Computed values

Ru$_{3}$HgC [R$\bar{3}$m] by DFT (PBEsol) -> largest spin moment on one atom 0.001 μB
fct iron platinum(101) slab, film 13.1 angstroms in thickness by DFT (PBEsol) -> net moment 1.64 μB/atom
RuCoGeSi, (100) film, about 14 Å thick (on the ordered crystal's own axes), with Pb for the outermost Ge by r2SCAN meta-GGA (remark: doubtful) -> work function 3.90 eV
MgLuYAl(110) slab [F$\bar{4}$3m], film 7.6 angstroms in thickness by DFT (PBE) (remark: doubtful: it includes the strain energy of another functional's geometry) -> surface energy 1.08 J/m2
Al3P2As [Pmn21], (100) surface, 5.9 Å film by HSE06@PBE -> theoretical smallest direct gap 1.258 eV
Al4PAs2Sb [P-42m] by PET-OMat-S (machine-learned potential) -> energy of formation -0.40 eV/atom
sodium bismuth disulfide [R$\bar{3}$m] by WC (remark: doubtful: it includes the strain energy of another functional's geometry) -> energy of formation -0.78 eV/atom
carbon dioxide [P3$_{1}$21] by PBE+D3(BJ) -> theoretical band gap 6.20 eV
Pb2SSe [P4/nmm], (100) surface, 8.6 Å film by r2SCAN meta-GGA (remark: doubtful: it includes the strain energy of another functional's geometry) -> surface energy 0.29 J/m2
HfTa$_{3}$C$_{4}$ [Pm$\bar{3}$m], $\mathrm{O_{C}}$ (next to 2 Hf and 4 Ta), site fraction 1/16 by r2SCAN meta-GGA (remark: doubtful) -> substitution energy -2.98 eV
ZnCdMn$_{4}$S$_{8}$ [F$\bar{4}$3m] by SevenNet-l3i5 (machine-learned potential) (remark: doubtful: the cell and its end members may not have kept one structure) -> energy of mixing from ZnMn2S4 and CdMn2S4 in the Fd-3m structure 11.25 meV/atom
InGa3B2P6 [C2] by r2SCAN meta-GGA (remark: doubtful) -> static permittivity 11.8
ordered In$_{0.75}$Ga$_{0.25}$Te [I422] by DFT (PBE) -> density 5.994 g/cm³, mean distance to the nearest neighbour 3.031 Å, lattice constant a 8.452 Å, lattice constant c 7.172 Å, mean distance from In to its 4 nearest neighbours 3.090 Å, mean distance from Ga to its 4 nearest neighbours 3.569 Å
tin monocarbide(001) slab [Pnnm], film 3.5 angstroms in thickness by PW91 (remark: doubtful: it includes the strain energy of another functional's geometry) -> surface energy 0.30 J/m2
BiSb5Se3Te6 [Cm], neutral Te vacancy (site 5 of 6), 45-atom cell, from the pure elements by DFT-LDA -> defect formation energy 1.60 eV
Ge$_{4}$H, isolated sheet, chlorine replacing the outermost hydrogen by BLYP -> ionization energy 5.49 eV
SbAs3P4 [P1] by PET-MAD-S 1.6+D3(BJ) (machine-learned potential) (remark: doubtful: it relaxed to a cell whose proportions differ from the given one's by over 8%) -> energy of formation 0.06 eV/atom
actinium dihydride [Fm$\bar{3}$m] by AM05 -> density of states within about 0.4 eV of the Fermi level 0.296 states/eV per atom
Al$_{2}$NP(11$\bar{2}$0) slab [P3m1], film 7.0 angstroms in thickness by DFT (PBE) -> mean distance to the nearest neighbour 1.972 Å, distance between the film's outermost nuclei 6.390 Å, shortest distance between two atoms 1.816 Å
diplatinum silicide(10$\bar{1}$0) slab [P$\bar{6}$2m], film 16.9 angstroms in thickness by DFT (PBEsol) -> mean distance to the nearest neighbour 2.410 Å, distance between the film's outermost nuclei 15.17 Å, shortest distance between two atoms 2.295 Å
Na$_{3}$AgGe$_{2}$S$_{6}$ [P1] by DFT (PBEsol) (remark: doubtful) -> hole mass (harmonic mean over directions) 1.275 m_e
MnCoNi [P3m1] by MEAM (force field) -> volume 11.4 Å³/atom
HfScSiGe [Pmn21] by r2SCAN meta-GGA -> density of states within about 0.4 eV of the Fermi level 0.440 states/eV per atom
silver iron oxide [R$\bar{3}$m] by DFT-LDA -> density of states within about 0.4 eV of the Fermi level 0.683 states/eV per atom, spin polarisation near the Fermi level -79.20 %, largest spin moment on one atom 1.076 μB
HfZrS4 [I-4m2], (100) surface, 10.1 Å film by DFT (PBEsol) -> ionization energy 6.11 eV
AlSb [F-43m], (110) surface, 19.5 Å film by DFT-LDA -> surface energy 0.71 J/m2
ZrSeTe [R3m], isolated sheet, 3 layers thick by PBE+D3(BJ) (remark: doubtful) -> ionization energy 5.47 eV
Ti$_{5}$C$_{2}$N$_{3}$ [C2/m] by PET-MAD-S 1.6 (machine-learned potential) -> energy of formation -1.65 eV/atom
In$_{4}$PN$_{3}$ [P$\bar{4}$3m] by DFT (PBE) -> volume 18.4 Å³/atom
AgCuI$_{2}$(11$\bar{2}$0) slab [P3m1], film 10.8 angstroms in thickness by DFT (PBEsol) -> surface energy 0.08 J/m2
HfTiTaNbB$_{8}$ [Pmmm] by SevenNet-0 (machine-learned potential) -> bulk modulus 272 GPa
ordered Ta$_{0.5}$Nb$_{0.5}$Sb(100) slab [Imm2], film 9.2 angstroms in thickness by HSEsol -> work function 4.78 eV